Calculated properties

formula, system, method, remark, result
amorphous In-Ga-Zn oxide (In:Ga:Zn = 1:3:6), "O atom (bonded to 1 In, 1 Ga and 1 Zn; 1.97 Å from the defect) at interstitial H (charge +1; as a hydroxyl; nearest metals Zn at 2.4 Å, Zn at 2.4 Å, Zn at 2.6 Å, Ga at 2.8 Å and Zn at 2.8 Å)", DFT-r2SCAN, such values missed their lab check; a learned potential made the glass; includes a lasting rearrangement of the glass, ¹⁷O NMR quadrupolar coupling parameter C_Q 3.42 MHz; EFG asymmetry parameter η 0.26
amorphous In-Ga-O with In:Ga = 2:1, "O atom (neighbours Ga at 1.80 Å (which has 4 O), In at 2.15 Å (6 O), In at 2.16 Å (6 O); 3.25 Å from the defect) at an O vacancy holding two H (charge 0; as two H on metals; the missing O was bonded to 2 In and 2 Ga; nearest metals Ga at 2.0 Å, Ga at 2.0 Å, In at 2.6 Å, In at 2.6 Å and Ga at 3.5 Å)", LAK on r2SCAN geometries, such values missed their lab check; a learned potential made the glass, ¹⁷O NMR quadrupolar coupling parameter C_Q 4.81 MHz; EFG asymmetry parameter η 0.37
amorphous Ga-Zn oxide (Ga:Zn = 1:1), "O atom (neighbours Ga at 1.86 Å (which has 4 O), Ga at 1.88 Å (4 O), Zn at 2.04 Å (4 O); 3.5 Å from the defect) at an O vacancy (charge 0; the missing O was bonded to 2 Ga and 1 Zn; nearest metals Ga at 1.2 Å, Ga at 1.7 Å, Zn at 2.7 Å, Ga at 3.1 Å and Zn at 3.3 Å)", LAK on r2SCAN geometries, such values missed their lab check; a learned potential made the glass, ¹⁷O NMR quadrupolar coupling parameter C_Q 3.91 MHz; EFG asymmetry parameter η 0.26
a-InGaZnO (In:Ga:Zn = 1:2:1), "O atom (bonded to 1 In, 2 Ga and 1 Zn; 3.65 Å from the defect) at interstitial H (charge +1; as a hydroxyl; nearest metals Ga at 2.5 Å, Ga at 2.5 Å, Zn at 2.9 Å, In at 3.0 Å and In at 3.9 Å)", LAK on r2SCAN geometries, such values missed their lab check; a learned potential made the glass, ¹⁷O NMR quadrupolar coupling parameter C_Q -2.83 MHz
amorphous In-Ga-Zn oxide (In:Ga:Zn = 2:3:1), "O atom (bonded to 1 In and 2 Ga; to 2 In and 1 Ga without the defect; 2.90 Å from the defect) at an O vacancy holding one H (charge -1; as H on metal; the missing O was bonded to 3 In; nearest metals In at 1.8 Å, In at 2.3 Å, In at 2.5 Å, Zn at 2.9 Å and Ga at 3.0 Å)", HSE06 on r2SCAN geometries, "such values missed their lab check; a learned potential made the glass; metals trap two of the electrons, and in HSE06 such forms are almost never as stable as charge +1", ¹⁷O NMR quadrupolar coupling parameter C_Q 5.71 MHz
amorphous Ga-Zn-O with Ga:Zn = 2:1, "O atom (bonded to 3 Ga; 2.67 Å from the defect) at interstitial H (charge -1; as H on metal; nearest metals Zn at 1.6 Å, Ga at 1.9 Å, Ga at 2.9 Å, Ga at 2.9 Å and Ga at 3.0 Å)", LAK on r2SCAN geometries, such values missed their lab check; a learned potential made the glass; usually not the lowest form at this charge, ¹⁷O NMR quadrupolar coupling parameter C_Q 4.98 MHz
amorphous In-Ga-O with In:Ga = 1:2, "O atom (bonded to 3 Ga at 1.88 to 1.91 Å), defect-free, quenched sample 4", LAK on r2SCAN geometries, such values missed their lab check; a learned potential made the glass, ¹⁷O NMR quadrupolar coupling parameter C_Q 5.83 MHz
amorphous In-Ga-O with In:Ga = 1:5, "O atom (bonded to 1 In and 2 Ga at 1.85 to 2.25 Å), defect-free, quenched sample 4", r2SCAN with semicore states, such values missed their lab check; a learned potential made the glass, ¹⁷O NMR quadrupolar coupling parameter C_Q 3.63 MHz
amorphous In-Zn-O with In:Zn = 1:5, "O atom (bonded to 4 Zn; 3.06 Å from the defect) at an O vacancy holding one H (charge -1; as H on metal; the missing O was bonded to 2 In and 2 Zn; nearest metals Zn at 1.8 Å, In at 2.3 Å, In at 2.4 Å, Zn at 2.7 Å and Zn at 3.6 Å)", DFT-r2SCAN, "such values missed their lab check; a learned potential made the glass; it may ionize in a larger cell; metals trap two of the electrons, and in HSE06 such forms are almost never as stable as charge +1", ¹⁷O NMR quadrupolar coupling parameter C_Q -2.30 MHz; EFG asymmetry parameter η 0.26
a-InGaZnO (In:Ga:Zn = 1:4:1), "O atom (bonded to 1 In, 2 Ga and 1 Zn; 3.74 Å from the defect) at an O vacancy holding one H (charge -1; as H on metal; the missing O was bonded to 1 In, 1 Ga and 1 Zn; nearest metals Zn at 2.2 Å, Ga at 2.2 Å, In at 2.5 Å, Ga at 2.8 Å and Zn at 3.1 Å)", DFT-r2SCAN, "such values missed their lab check; a learned potential made the glass; it may ionize in a larger cell; metals trap two of the electrons, and in HSE06 such forms are almost never as stable as charge +1", ¹⁷O NMR quadrupolar coupling parameter C_Q 3.17 MHz; EFG asymmetry parameter η 0.67
amorphous In-Zn oxide (In:Zn = 2:1), "O atom (neighbours Zn at 2.01 Å (which has 4 O), In at 2.03 Å (4 O), In at 2.17 Å (6 O), In at 2.23 Å (6 O); 3.92 Å from the defect) at an O vacancy (charge +2; the missing O was bonded to 3 In and 1 Zn; nearest metals In at 2.3 Å, Zn at 2.4 Å, In at 2.7 Å, In at 2.8 Å and In at 3.0 Å)", DFT-r2SCAN, such values missed their lab check; a learned potential made the glass; includes a lasting rearrangement of the glass, ¹⁷O NMR quadrupolar coupling parameter C_Q -3.26 MHz; EFG asymmetry parameter η 0.19
amorphous Ga-Zn-O with Ga:Zn = 5:1, "O atom (bonded to 3 Ga; 2.79 Å from the defect) at an O vacancy (charge 0; the missing O was bonded to 2 Ga and 1 Zn; nearest metals Ga at 1.6 Å, Ga at 1.6 Å, Zn at 2.3 Å, Ga at 2.9 Å and Ga at 3.2 Å)", LAK on r2SCAN geometries, such values missed their lab check; a learned potential made the glass, ¹⁷O NMR quadrupolar coupling parameter C_Q 5.25 MHz
amorphous Ga-Zn oxide (Ga:Zn = 1:2), "O atom (bonded to 4 Zn; 3.38 Å from the defect) at an O vacancy (charge 0; the missing O was bonded to 4 Zn; nearest metals Zn at 1.5 Å, Zn at 1.6 Å, Zn at 1.9 Å, Zn at 2.2 Å and Zn at 3.1 Å)", HSE06 on r2SCAN geometries, such values missed their lab check; a learned potential made the glass, ¹⁷O NMR quadrupolar coupling parameter C_Q -2.81 MHz
a-InGaZnO (In:Ga:Zn = 3:2:1), "O atom (bonded to 2 In and 1 Ga; 3.58 Å from the defect) at an O vacancy (charge 0; the missing O was bonded to 1 In and 2 Ga; nearest metals Ga at 1.5 Å, Ga at 1.7 Å, In at 2.7 Å, Ga at 3.3 Å and Zn at 3.6 Å)", DFT-r2SCAN, such values missed their lab check; a learned potential made the glass, ¹⁷O NMR quadrupolar coupling parameter C_Q 4.28 MHz; EFG asymmetry parameter η 0.36
amorphous-phase Ga2O3, "O atom (bonded to 3 Ga at 1.80 to 1.89 Å), defect-free, quenched sample 7", LAK on r2SCAN geometries, such values missed their lab check; a learned potential made the glass, ¹⁷O NMR quadrupolar coupling parameter C_Q 6.31 MHz
amorphous In-Ga-Zn oxide (In:Ga:Zn = 4:1:1), "O atom (bonded to 4 In; 3.63 Å from the defect) at interstitial H (charge +1; as a hydroxyl; nearest metals In at 2.7 Å, Zn at 2.7 Å, Zn at 2.8 Å, In at 2.8 Å and In at 2.9 Å)", DFT-r2SCAN, such values missed their lab check; a learned potential made the glass, ¹⁷O NMR quadrupolar coupling parameter C_Q 1.56 MHz; EFG asymmetry parameter η 0.89